[DFT (PBEsol)] Si4N5 (C2/m, No. 12): theoretical least direct gap = 3.03 eV
[hybrid DFT (HSE06)] Ca3SiO5 (P4/ncc, No. 130): theoretical least direct gap = 5.72 eV